Calculations on a shorted capacitor of tetragonal (P4mm) BaTiO3 (001) between Pt(001) electrodes (17 cation planes thick, ending in BaO, fcc Pt strained to fit the film, abrupt single-domain model, with Pb in place of all the outermost cations at its top interface, polarized away from the top interface) with PBEsol on r2SCAN+rVV10 geometries (remark: the same calculation in HSE06 missed its lab check) yield a Φ_n (P pointing away from the interface) of 0.67 eV, an n-type Schottky barrier with polarisation pointing towards the interface of 0.94 eV, a hole barrier height for polarization directed away from the interface of 1.16 eV and a hole barrier Φ_h at the interface with positive bound polarization charge of 0.89 eV.
Calculations on a monoclinic P21/c Hf0.5Zr0.5O2 (001) film sandwiched between short-circuited Ir(110) electrodes (8 cation planes thick, ordered alloy, clamped to the polar phase's lattice, twofold axis a along the polar phase's long axis, fcc Ir strained to fit the film, abrupt single-domain model) with HSE06 band edges on the r2SCAN+rVV10 line-up (remark: this method missed its lab check) yield an average electron Schottky barrier of the top and bottom interfaces of 2.47 eV and a p-type SBH (average of both contacts) of 3.01 eV.
Calculations on a shorted metal-ferroelectric-metal structure of Pca2_1 Hf0.5Zr0.5O2(001) with W(110) as top and bottom electrodes (8-cation-layer film, cation-ordered, strained bcc W electrodes matching the film, abrupt single domain, cubic fluorite taken as zero polarization, Mo in place of W in the top electrode's first plane, the top interface at the tail of P) with LDA on r2SCAN+rVV10 geometries (remark: the same calculation in HSE06 missed its lab check) yield a Φ_n (P pointing away from the interface) of 1.31 eV, an n-type Schottky barrier with polarisation pointing towards the interface of 1.69 eV, a hole barrier height for polarization directed away from the interface of 2.68 eV and a hole barrier Φ_h at the interface with positive bound polarization charge of 2.31 eV.
With RPBE on r2SCAN+rVV10 geometries, we obtain for a polar Pca2_1 HfO2(001) slab between the Ti faces of two TiN(111) electrodes shorted together (8 cation planes thick, rock-salt TiN strained to fit the film, abrupt single-domain model, polarization counted from cubic fluorite, with 1/2 O added and 1/2 H added for each outermost cation at its top interface, polarized away from the top interface) (remark: the same calculation in HSE06 missed its lab check) a Φ_n (P pointing away from the interface) of 1.04 eV, an n-type Schottky barrier with polarisation pointing towards the interface of 1.18 eV, a hole barrier height for polarization directed away from the interface of 3.53 eV and a hole barrier Φ_h at the interface with positive bound polarization charge of 3.39 eV.
Calculations on a capacitor at V = 0 (film: wurtzite Al0.67Sc0.33N (0001), both electrodes: TiN (111) with Ti termination) (8 cation planes thick, ordered alloy with zigzag chains of the rarer cation, rock-salt TiN strained to fit the film, single domain, with Ga in place of all the outermost cations at its top interface, polarized away from the top interface) with LDA on r2SCAN+rVV10 geometries (remark: the same calculation in HSE06 missed its lab check; the electrode is strained by up to 5.6%; an interface reacted; carriers spilled into the film in r2SCAN+rVV10, so barriers and fields reflect a pinned band edge, not the interface) yield a Φ_n (P pointing away from the interface) of -0.75 eV, an n-type Schottky barrier with polarisation pointing towards the interface of 1.59 eV, a hole barrier height for polarization directed away from the interface of 3.82 eV and a hole barrier Φ_h at the interface with positive bound polarization charge of 1.48 eV.
With r2SCAN+rVV10, we obtain for a polar Pca2_1 Hf0.5Zr0.5O2(001) slab between the Ti faces of two TiN(111) electrodes shorted together (8 cation planes thick, ordered alloy, rock-salt TiN strained to fit the film, abrupt single-domain model, polarization counted from cubic fluorite, with La in place of all the outermost cations and 1/2 O removed for each outermost cation at its top interface, polarized away from the top interface) (remark: the same calculation in HSE06 missed its lab check; the film became distorted at an interface) a Φ_n (P pointing away from the interface) of 1.78 eV, an n-type Schottky barrier with polarisation pointing towards the interface of 0.35 eV, a hole barrier height for polarization directed away from the interface of 2.81 eV and a hole barrier Φ_h at the interface with positive bound polarization charge of 4.24 eV.
With r2SCAN+rVV10, we obtain for a shorted metal-ferroelectric-metal structure of Pca2_1 ZrO2(001) with Ti(0001) as top and bottom electrodes (single-domain film of 8 cation planes, atomically sharp contacts to hcp titanium strained to match it, polarization with respect to the cubic fluorite phase) (remark: the same calculation in HSE06 missed its lab check; the film became distorted at an interface) a Φ_n (P pointing away from the interface) of 0.77 eV and an n-type Schottky barrier with polarisation pointing towards the interface of 0.44 eV.
With TASK on r2SCAN+rVV10 geometries, we obtain for a wurtzite AlN(0001) film sandwiched between two Al(111) electrodes under short-circuit boundary conditions (t_FE = 12 cation layers, Al (FCC) strained to match the FE, single domain, abrupt metal/FE interfaces) (remark: the same calculation in HSE06 missed its lab check; an electrode reconstructed) a Φ_n (P pointing away from the interface) of 2.96 eV, an n-type Schottky barrier with polarisation pointing towards the interface of 3.13 eV, a hole barrier height for polarization directed away from the interface of 3.05 eV and a hole barrier Φ_h at the interface with positive bound polarization charge of 2.88 eV.
Calculations on a shorted metal-ferroelectric-metal structure of Pca2_1 Hf0.5Zr0.5O2(111) with Ru(0001) as top and bottom electrodes (6 cation planes thick, ordered alloy, hcp Ru strained to fit the film, abrupt single-domain model, polarization counted from cubic fluorite, with Sc in place of all the outermost cations and 1/2 O removed for each outermost cation at its top interface, polarized toward the top interface) with r2SCAN+rVV10 (remark: the same calculation in HSE06 missed its lab check) yield a Φ_n (P pointing away from the interface) of 1.80 eV, an n-type Schottky barrier with polarisation pointing towards the interface of 2.12 eV, a hole barrier height for polarization directed away from the interface of 2.75 eV and a hole barrier Φ_h at the interface with positive bound polarization charge of 2.44 eV.
Calculations on a shorted capacitor of wurtzite Al0.67Sc0.33N (0001) on Pt(111) and under Ti(0001) (8 cation planes thick, ordered alloy with zigzag chains of the rarer cation, fcc Pt and hcp Ti strained to fit the film, single domain, polarized away from the top interface) with RPBE on r2SCAN+rVV10 geometries (remark: the same calculation in HSE06 missed its lab check; an electrode reconstructed; an interface reacted) yield a Φ_n (P pointing away from the interface) of 0.99 eV, an n-type Schottky barrier with polarisation pointing towards the interface of 2.06 eV, a hole barrier height for polarization directed away from the interface of 2.16 eV and a hole barrier Φ_h at the interface with positive bound polarization charge of 1.09 eV.
With r2SCAN+rVV10, we obtain for a shorted metal-ferroelectric-metal structure of Pca2_1 HfO2(111) with Ru(0001) as top and bottom electrodes (6 cation planes thick, hcp Ru strained to fit the film, abrupt single-domain model, polarization counted from cubic fluorite, with 1/2 O removed for each outermost cation at its top interface, polarized away from the top interface) (remark: the same calculation in HSE06 missed its lab check) a Φ_n (P pointing away from the interface) of 1.93 eV, an n-type Schottky barrier with polarisation pointing towards the interface of 2.32 eV, a hole barrier height for polarization directed away from the interface of 3.01 eV and a hole barrier Φ_h at the interface with positive bound polarization charge of 2.63 eV.
Calculations on a shorted capacitor of wurtzite Al0.67Sc0.33N (0001) between Mo(110) electrodes (8 cation planes thick, ordered alloy with zigzag chains of the rarer cation, bcc Mo strained to fit the film, abrupt single-domain model, with Al in place of all the outermost cations at its top interface, polarized toward the top interface) with RPBE on r2SCAN+rVV10 geometries (remark: the same calculation in HSE06 missed its lab check) yield a Φ_n (P pointing away from the interface) of 0.80 eV, an n-type Schottky barrier with polarisation pointing towards the interface of 1.19 eV, a hole barrier height for polarization directed away from the interface of 2.14 eV and a hole barrier Φ_h at the interface with positive bound polarization charge of 1.74 eV.
Calculations on a shorted capacitor of wurtzite Al0.67Sc0.33N (0001) between Pt(111) electrodes (8 cation planes thick, ordered alloy with zigzag chains of the rarer cation, fcc Pt strained to fit the film, single domain, with In in place of all the outermost cations at its top interface, polarized toward the top interface) with spin-polarized r2SCAN+rVV10 on geometries relaxed without spin (remark: the same calculation in HSE06 missed its lab check; a band edge is near the Fermi level in r2SCAN+rVV10, so carriers may spill into the film) yield a Φ_n (P pointing away from the interface) of 2.00 eV, an n-type Schottky barrier with polarisation pointing towards the interface of 3.37 eV, a hole barrier height for polarization directed away from the interface of 1.44 eV and a hole barrier Φ_h at the interface with positive bound polarization charge of 0.07 eV.
Calculations on a shorted capacitor of wurtzite Al0.86B0.14N (0001) between N-ended MoN(0001) electrodes (8 cation planes thick, ordered alloy with zigzag chains of the rarer cation, NiAs-type MoN strained to fit the film, abrupt single-domain model) with TASK on r2SCAN+rVV10 geometries (remark: the same calculation in HSE06 missed its lab check; the electrode is strained by up to 6.4%; an electrode reconstructed; sensitive to spin) yield a Φ_n (P pointing away from the interface) of 5.37 eV, an n-type Schottky barrier with polarisation pointing towards the interface of 3.79 eV, a hole barrier height for polarization directed away from the interface of 0.62 eV and a hole barrier Φ_h at the interface with positive bound polarization charge of 2.20 eV.
With LDA on r2SCAN+rVV10 geometries, we obtain for a capacitor at V = 0 (film: wurtzite Zn0.67Mg0.33O (0001), both electrodes: IrAl (001) with Ir termination) (t = 8 cation layers, ordered zigzag chains of minority cations, IrAl (CsCl type) strained to film, monodomain, abrupt interfaces) (remark: the same calculation in HSE06 missed its lab check; the electrode is strained by up to 6.2%; a band edge is near the Fermi level in r2SCAN+rVV10, so carriers may spill into the film) a Φ_n (P pointing away from the interface) of -0.26 eV, an n-type Schottky barrier with polarisation pointing towards the interface of 0.46 eV, a hole barrier height for polarization directed away from the interface of 1.91 eV and a hole barrier Φ_h at the interface with positive bound polarization charge of 1.19 eV.
Calculations on a shorted capacitor of wurtzite Al0.75Y0.25N (0001) between Mo(110) electrodes (8 cation planes thick, ordered alloy with zigzag chains of the rarer cation, bcc Mo strained to fit the film, single domain) with RPBE on r2SCAN+rVV10 geometries (remark: the same calculation in HSE06 missed its lab check; the electrode is strained by up to 5.1%; an interface reacted) yield a Φ_n (P pointing away from the interface) of 0.64 eV, an n-type Schottky barrier with polarisation pointing towards the interface of 1.33 eV, a hole barrier height for polarization directed away from the interface of 2.22 eV and a hole barrier Φ_h at the interface with positive bound polarization charge of 1.53 eV.